DFT results

## Ga-doped monoclinic HfO2 (P21/c) with Ga on 18.8% of cation sites and charge-compensating vacancies on 4.69% of O sites, σ = 0, single SQS configuration, Hf26Ga6O61
r2SCAN+rVV10 results
remark: not checked against measurements
one third of the trace of the optical dielectric tensor: 4.40

## an extra Al atom in amorphous ZrO2, charge +3, mean over cells' lowest sites
DFT (r2SCAN) results
remark: a learned potential made the glass
electrons lost by Al according to Bader charge analysis: 2.58 e
total spin magnetic moment: 0 μB